First-principles data

According to DFT-LDA, the scandium indium niobium sulfide ScInNb2S8 [P2] (remark: doubtful: the cell and its end members may not have kept one structure) has an energy of mixing from ScNbS4 and InNbS4 in the P2/c structure of 7.109 meV/atom.